First-principles data

Sr2HfTiO6 (strontium hafnium titanium oxide) in Amm2 ((001) biaxial strain, ε = +1.5%) was studied in DFT (LDA) (remark: doubtful: the differences between the cells may be largely numerical noise or rounding), where its average electron effective mass equals 2.47 m_0. 21R-CSi was studied in DFT-PBEsol, where its average electron effective mass equals 0.51 m_0. In the lab, CSi (alpha, wurtzite, P63mc) shows an electron mass of 0.6 m_e (300 K). LaYV2O8 (lanthanum yttrium vanadium oxide) in I-4m2 was studied in DFT-r2SCAN, where its average electron effective mass equals 1.22 m_0. Ge5Si11 in Pm was studied in DFT-PBE (remark: doubtful: the gap is so narrow that the bands may be inverted), where its average electron effective mass equals 0.29 m_0.